{"formula": "N–Mg pair (neutral atoms, isolated)", "case": "lowest electronic state found, positive if the Mg end is positive", "xc": "scalar-relativistic r2SCAN", "dipole moment at a separation of 0.07 Å [D]": 5.46, "dipole moment at a separation of 0.1 Å [D]": 6.26, "dipole moment at a separation of 0.125 Å [D]": 3.97, "dipole moment at a separation of 0.15 Å [D]": -0.51, "dipole moment at a separation of 0.2 Å [D]": -0.91, "dipole moment at a separation of 0.25 Å [D]": -1.78}
{"formula": "gaseous Al(iPr-amd)(C2H5)2", "case": "iPr-amd: N,N'-diisopropylacetamidinate", "xc": "PBE0-D3(BJ)", "μ [D]": 3.61, "HOMO energy (E_HOMO) [eV]": -6.18, "computed E_LUMO − E_HOMO [eV]": 5.81, "ZPE [kJ/mol]": 982.6, "absolute entropy at 298 K and standard pressure [J/(mol K)]": 626}
{"formula": "gaseous GeCl(OMe)", "case": "name: chloro(methoxo)germanium", "xc": "ωB97M-V without VV10//ωB97X-D3(BJ)", "electric dipole moment [D]": 1.26}
{"formula": "gaseous SeH(NMe2)", "xc": "PBE0-D3(BJ)", "molecular dipole moment [D]": 1.41, "E(HOMO) [eV]": -6.68, "computed ΔE_HOMO-LUMO [eV]": 6.30, "zero-point vibrational energy [kJ/mol]": 236.0, "S°_298 [J/(mol K)]": 319, "harmonic frequency of the mode with the highest IR intensity [cm⁻¹]": 2967}
{"formula": "gaseous BiH2(NHMe)", "xc": "PBE0-D3(BJ)", "molecular dipole moment [D]": 1.15, "E(HOMO) [eV]": -6.56, "computed ΔE_HOMO-LUMO [eV]": 5.73, "zero-point vibrational energy [kJ/mol]": 173.9, "S°_298 [J/(mol K)]": 326, "harmonic frequency of the mode with the highest IR intensity [cm⁻¹]": 1754}
{"formula": "gaseous Ru(CO)(CNMe)", "case": "name: carbonyl(methyl isocyanide)ruthenium", "xc": "ωB97M-V without VV10//ωB97X-D3(BJ)", "remark": "a ground state's spin is unsure", "electric dipole moment [D]": 3.66}
{"formula": "gaseous Mo(vinyl)F5", "case": "name: pentafluoro(vinyl)molybdenum", "xc": "ωB97M-V without VV10//ωB97X-D3(BJ)", "electric dipole moment [D]": 3.00}
{"formula": "gaseous Ir(SiH3)2Cp(CO)", "xc": "ωB97X-D3(BJ)", "electric dipole moment [D]": 4.69}